Simulation summary

| Crystal | Symmetry | Functional | Maximum local moment m_max [μ_B] | Magnetization [T] | Lowest energy among non-FM spin configurations, referenced to FM [meV per magnetic atom] |
|---|---|---|---|---|---|
| Cu3NiO6Pd2 | I4122 | r2SCAN meta-GGA | 0.59 | 0.00 | -32 |